formula & system & functional & remark & result \\
\hline
W(110), with half a layer of O in threefold hollows (2×1) & reaction [C4H9S]* + HfCl4 → Cl* + [C4H9S]HfCl3* at a full inhibitor layer of butanethiol (bound by BuSH → C4H9S* + ½ H2; 5.3 per nm²), less one molecule per cell,, 1.70 nm² cell & rev-vdW-DF2//r²SCAN+rVV10 & not checked against measurements; the reference layer relaxed to a lower form; the top may be a constrained point on the way into the layer & transition-state energy (relative to the separated reactants) 0.88 eV \\
clean Cu(111) surface & reaction MoO2(acac)2 → MoO(acac)2* + O* (MoO2(acac)2 = bis(acetylacetonato)dioxomolybdenum), slab cell with a surface area of 1.48 nm² & r²SCAN+rVV10 & - & Mo-O distance at the transition state (a bond that the reaction breaks) 2.85 Å; lower bound on the transition state's imaginary frequency 49 cm-1 \\
non-crystalline HfO2 with 6.7 surface OH groups per square nanometer & reaction O-[C3H9Si]* + InCp → O-In* + [C3H9Si]C5H5 (InCp = (cyclopentadienyl)indium) at a full inhibitor layer of (dimethylamino)trimethylsilane (bound by SiMe3(NMe2) + H* → SiC3H9* + C2H7N; 2.5 per nm²), less one molecule per cell,, A = 1.19 nm², P = 10 Pa & transition-state theory on ωB97M-V//r²SCAN+rVV10 & not checked against measurements; one patch of a glass that a learned potential made; with estimated vibrations & log10 of the rate constant of the reaction from the adsorbed state in s⁻¹ (250 °C) -13.5 \\
bare Mo(110) & tricarbonyl(cycloheptatriene)molybdenum adsorbed on a full inhibitor layer of acetic acid (bound by AcOH → C2H3O* + O* + ½ H2; 3.9 per nm²), less one molecule per cell,, 1.54 nm² cell, gas at 10 Pa & transition-state theory on r²SCAN+rVV10 & not checked against measurements; with estimated vibrations & log10 of the equilibrium fractional coverage by the intact molecule, ignoring reactions (250 °C) 0.0 \\